MACE-MPA-0 (machine-learned potential) predicts that ZnFe5 (space group #65) has a bulk modulus of 173 GPa. PET-OMat-S (machine-learned potential) gives Nb4Cd3 (space group I4/mmm) a bulk modulus of 92 GPa. MACE-MPA-0 (machine-learned potential) predicts that Sc4Sb2GeP (space group P-3m1) has a bulk modulus of 69 GPa. PET-MAD-S 1.6+D3(BJ) (machine-learned potential) predicts that SnAuYS3 (space group #63) has a bulk modulus of 52 GPa. PET-OMat-S (machine-learned potential) gives GaNa4Br5 (space group #12) a bulk modulus of 19 GPa. MACE-MPA-0 (machine-learned potential) predicts that Mg4AuCu2Ga (space group R-3m) has a bulk modulus of 61 GPa. BLYP gives TlPtF3 (space group Pm-3m) a bulk modulus of 66 GPa. r2SCAN predicts that Au3Ge (space group #221) has a bulk modulus of 124 GPa.